At the r²SCAN+rVV10 level, C18H24Cl2N4O2 [P-1] shows a mean Bader charge (C) of 0.21 e, a mean Bader charge (H) of 0.23 e, a mean Bader charge (O) of -1.24 e, a mean Bader charge (N) of -1.36 e and a mean Bader charge (Cl) of -0.77 e. At the r²SCAN+rVV10 level, AgAsSe2 [P3m1] shows a field gradient Vzz (Ag) of 0.88 ×10²¹ V/m², a field gradient's asymmetry (Ag) of 0.00, a field gradient Vzz (As) of -11.9 ×10²¹ V/m², a field gradient's asymmetry (As) of 0.00, a quadrupole coupling size (As) of 89.6 MHz and a highest NQR line (As) of 44.8 MHz. According to r²SCAN, TiO2 [Pnma] has a bulk over shear modulus of 1.02, a longitudinal sound speed of 4.48 km/s, a transverse sound speed of 2.92 km/s, a mean sound speed of 3.20 km/s, a Debye temperature of 375 K and a minimum lattice thermal conductivity of 0.89 W/(m K). When TiO2 (phase not stated) is measured, the transverse speed of sound is 5.13 km/s (298 K). When TiO2 (rutile, P42/mnm) is measured, the longitudinal speed of sound is 9.21 km/s (isotropic polycrystalline average) and the Debye temperature is 781 K (from elastic constants, averaged acoustic velocities). According to r²SCAN+rVV10 shifted to the HSE06 gap, La2SiCl2 [P-3m1] has a refractive index at long wavelengths of 3.29, an electronic permittivity of 10.8, a refractive index at 589 nm of 2.55, a birefringence at long wavelengths of 0.620, a birefringence at 589 nm of 1.432 and an onset of direct absorption at 1 per μm of 0.90 eV.